Compound  Space group  System  Functional  Remark  Result
InAsS  P21/m  uniaxial [100] strain of +1.6%  DFT (PBEsol)  without LO-TO splitting  highest phonon wavenumber at q = 0 (without LO–TO splitting) 283 cm-1
Hf2ZrAu3Ag3Zn3  Imm2  -  r²SCAN+D3(BJ)-ATM  -  density of electronic states g(E) within roughly 0.4 eV on either side of the Fermi level 0.371 states/eV per atom
TiMnPb  P63/mmc  -  DFT (r2SCAN)  doubtful  mean atomic volume 18.9 Å3/atom
AcAgOTe  P4/nmm  -  vdW-DF-cx  -  mean atomic volume 22.8 Å3/atom